Simulation summary

Within ωB97X-D3(BJ), the [MoOCl$_{4}$···cyclo-(OSiH$_{2}$OSiH$_{2}$OSiH$_{2}$OSiH$_{2}$)]‡ transition state on the gas-phase pathway to MoO(OSiH$_{2}$OSiH$_{2}$OSiH$_{2}$OSiH$_{2}$Cl)Cl$_{3}$ (singlet path; second reactant: a molecular model of a siloxane ring of four Si; surface modeled: silica) is found to have a magnitude of the imaginary frequency of 152 cm-1 and a total Hirshfeld charge on the first reactant's atoms of 0.12 e.
An O atom (bonded to 1 In and 3 Zn; 2.84 Å from the defect) at an O vacancy holding one H (charge +1; as H on metal; the missing O was bonded to 1 Ga and 2 Zn; nearest metals Zn at 1.9 Å, Zn at 2.1 Å, Ga at 2.1 Å, Zn at 2.8 Å and In at 3.3 Å) in amorphous InGaZnO$_{4}$ (a-InGaZnO$_{4}$) was studied in DFT (r2SCAN) (remark: such values missed their lab check; a learned potential made the glass; includes a lasting rearrangement of the glass), where its quadrupole coupling C_Q of ¹⁷O equals -1.39 MHz and its field-gradient asymmetry η equals 0.86.
An O atom (neighbours Ga at 1.87 Å (which has 3 O), In at 2.14 Å (6 O), In at 2.32 Å (5 O); 3.74 Å from the defect) at an O vacancy holding one H (charge -1; as H on metal; the missing O was bonded to 1 Ga and 2 Zn; nearest metals Zn at 2.0 Å, Zn at 2.0 Å, Ga at 2.1 Å, In at 2.6 Å and Ga at 3.3 Å) in amorphous mixed oxide of indium, gallium and zinc in the atomic proportions 5:1:3 was studied in LAK on r²SCAN geometries (remark: such values missed their lab check; a learned potential made the glass; metals trap two of the electrons, and in HSE06 such forms are almost never as stable as charge +1), where its quadrupole coupling C_Q of ¹⁷O equals 2.39 MHz and its field-gradient asymmetry η equals 0.75.
Within ωB97X-D3(BJ), gaseous SnMe3(SMe)⁻ (doublet, anion of: (methanethiolato)trimethyltin) (remark: the ion is at best metastable) is found to have a shortest Sn-C distance (center to ligand) of 2.179 Å, a longest Sn-C distance (center to ligand) of 2.258 Å, a Sn-S distance of 2.678 Å, a smallest C-Sn-C angle of 96 degrees, a largest C-Sn-C angle of 102 degrees and a smallest C-Sn-S angle of 91 degrees.
Within optB88-vdW//r²SCAN+rVV10, the reaction Ru(chd)(CO)3 → Ru(chd)(CO)3* (between the inhibitors; Ru(chd)(CO)3 = tricarbonyl(1,3-cyclohexadiene)ruthenium) at a full inhibitor layer of pyridine (bound by pyridine → pyridine*; 2.5 per nm²) on bare ruthenium(0001) (1.57 nm² cell) (remark: not checked against measurements; the inhibitors move aside, over an unknown barrier) is found to have a reaction energy (from the separated reactants to the adsorbed products) of -2.01 eV.
Within transition-state theory on optB88-vdW//r²SCAN+rVV10, the reaction MoF6 → MoF5* + F* at a full inhibitor layer of pyridine (bound by pyridine → C5H4N* + ½ H2; 4.5 per nm²) on clean (100) surface of TiN (1.78 nm² cell, gas at 10 Pa) (remark: not checked against measurements; each molecule is taken to wait as the bound ion; from a constrained structure, not a true saddle; the top may be a constrained point on the way into the layer; with estimated vibrations) is found to have a log10 of the reverse rate constant in s⁻¹ (400 °C) of 6.3.
Within transition-state theory with Eckart tunneling on ωB97M-V//ωB97X-D3(BJ), the gas-phase oxidative addition Rh(hfac)(CO)2 + H2 → RhH2(hfac)(CO)2 (hfac: hexafluoroacetylacetonate) (remark: this method missed its lab check on rates; may be far slower at low pressure) is found to have a log10 of the reaction probability per collision (100 °C, high-pressure limit) of -14.6, a log10 of the reaction probability per collision (200 °C, high-pressure limit) of -12.1, a log10 of the reaction probability per collision (300 °C, high-pressure limit) of -10.5 and a log10 of the reaction probability per collision (400 °C, high-pressure limit) of -9.3.
the process [CdCl$_{2}$(H$_{2}$O)$_{4}$](aq) → [CdCl$_{2}$(H$_{2}$O)$_{3}$](aq) (octahedral singlet to trigonal bipyramidal singlet) (balanced by liquid water) was studied in ωB97M-V/SMD//B3LYP-D4 with 12 explicit outer waters and a learned potential's vibrations (remark: not checked against measurements; unsure by about 10 kJ/mol), where its standard Gibbs energy change at 25 °C equals 8.0 kJ/mol.
Within PBEsol on r²SCAN+rVV10 geometries, Ruddlesden-Popper Sr2HfO4 ((001) film at +2% biaxial strain, space group P42/ncm, the ideal Ruddlesden-Popper cell's axes a ≤ b) (remark: this method missed its lab check) is found to have an optical permittivity along a of 4.07, an optical permittivity along b of 4.07 and an optical permittivity along c of 4.05.
The etch step (*O)3Si(OH) + HF(g) + H2O(g) → (*O)2SiF(OH) + *OH + H2O(g) (HF breaking the Si-O back bond, with H2O as the proton's relay) on amorphous SiO$_{2}$ surface bearing 1.4 free OH groups per square nanometer (at the Si that starts bonded to O at 1.62, O at 1.63, O at 1.65 and O at 1.66 Å, whose 1.66 Å bond breaks, 1.45 nm² cell) was studied in RPBE//r²SCAN+rVV10 (remark: not checked against measurements; one patch of a glass that a learned potential made; one site of one small amorphous model; other bonds change too; the surface is metastable, as it has a lower form), where its reaction energy (from the separated reactants to the separated products) equals -1.26 eV and its desorption energy of the gaseous product equals 0.28 eV.
gaseous Ni(PF3)3 (name: tris(trifluorophosphine)nickel) was studied in PBE0-D3(BJ)//ωB97X-D3(BJ) (remark: not checked against measurements), where its vertical electron affinity equals 1.31 eV, its adiabatic electron affinity equals 1.76 eV and its anion vertical detachment energy equals 2.18 eV.
Within r²SCAN with half a core hole, an O atom (neighbours In at 2.05 Å (which has 5 O), In at 2.09 Å (5 O), In at 2.18 Å (6 O); 2.54 Å from the defect) at an O vacancy (charge 0; the missing O was bonded to 4 In; nearest metals In at 1.9 Å, In at 2.1 Å, In at 2.2 Å, In at 2.4 Å and Zn at 3.5 Å) in amorphous In-Zn-O with In:Zn = 1:1 (1 eV broadening, energy scale calibrated to ZnO's measured peak) (remark: such values missed their lab check; a learned potential made the glass; it may ionize in a larger cell) is found to have an onset of the O K-edge absorption (where the cross-section reaches 0.25 Mb) of 531.09 eV, a centroid of the O K-edge absorption (over 528 to 548 eV) of 538.16 eV, a peak energy of the O K-edge absorption (1st of 3 peaks) of 532.5 eV, a peak energy of the O K-edge absorption (2nd of 3 peaks) of 538.3 eV and a peak energy of the O K-edge absorption (3rd of 3 peaks) of 545.4 eV.
near-surface diffusion of B deeper into Ni/Si-terminated NiSi(111) (axes b < a < c, 1.3 B atoms/nm², from its most stable site on the surface to that up to 2.15 Å deep) was studied in BEEF-vdW on rescaled rev-vdW-DF2 geometries (remark: not checked against measurements), where its overall barrier (without zero-point energy) equals 0.88 eV.
Within r²SCAN+rVV10, a free-standing (10-10) film of 6 cation layers cut from wurtzite (P63mc) GaN (2×1 cell, with 3 HF taken up on each face per 33 Å² cell) (remark: not checked against measurements) is found to have a mean cation Bader charge in cation layer 1 (counted from the surface, mean of both faces) of 1.70 e, a mean cation Bader charge in cation layer 2 (counted from the surface, mean of both faces) of 1.62 e and a mean cation Bader charge in cation layer 3 (counted from the surface, mean of both faces) of 1.62 e.
the reaction COH* → OH* + C* on Sc/Si-terminated ScSi(010) (axes c < a < b) was studied in harmonic transition-state theory on rev-vdW-DF2 (remark: this method missed its lab check on barriers; no saddle, as the path falls straight to the products), where its log10 of the backward rate constant in s⁻¹ (300 °C, per site at unit coverages) equals -2.0.
Within hybrid DFT (HSE06), H interstitial (H_i) near the interface, o-Hf$_{0.5}$Zr$_{0.5}$O$_{2}$(100) on a-SiO$_{2}$ (0.9 Å into the amorphous SiO2 from interface 1, bonded to 1 O at charge +1, bonded to 1 Si at charge -1) (remark: one site in one model; a metastable level; the H stays a proton, with its electrons on the stack's own atoms; this method missed its lab check; includes rebonding) is found to have a mass-weighted displacement ΔQ between the charge states (0/-1) of 9.4 amu^½ Å.